Calculated properties

compound & space group & functional & result \\
\hline
Ba2SmInS5 & Cmc21 & r2SCAN+rVV10 & mean electron mass 0.34 electron masses \\
Sc$_2$TiNi$_9$ & P4/mmm & r²SCAN & reflectance (450 nm) 61 %; reflectance (550 nm) 64 %; reflectance (633 nm) 67 %; reflectance (650 nm) 66 % \\
Ca3CdSe4 & P4/mmm & r2SCAN+rVV10 & mean Bader charge (Ca) 1.49 e; mean Bader charge (Cd) 0.91 e; mean Bader charge (Se) -1.35 e \\
Sr$_3$Al$_2$As$_4$ & C2/c & r2SCAN+rVV10 & mean Bader charge (Sr) 1.44 e; mean Bader charge (Al) 2.00 e; mean Bader charge (As) -2.08 e \\
Hf$_3$Pt$_{12}$Zn & P4/mmm & r²SCAN & field gradient Vzz (Zn) 0.47 ×10²¹ V/m²; field gradient's asymmetry (Zn) 0.00; quadrupole coupling size (Zn) 1.40 MHz; highest NQR line (Zn) 0.420 MHz \\
RaHfS3 & Pm-3m & r2SCAN+rVV10 & nearest neighbours (Hf–S) 2.50 Å; nearest neighbours (Ra–S) 3.54 Å \\
Mg$_5$Ga & Amm2 & r²SCAN & resistivity times mean free path along worst axis 13.3 ×10⁻¹⁶ Ω m² \\
Sr$_2$Pd$_4$InSb$_3$ & P$\bar{4}$m2 & r²SCAN & nearest neighbours (Pd–Sb) 2.64 Å; nearest neighbours (Pd–In) 2.72 Å; nearest neighbours (Sr–Sb) 3.49 Å \\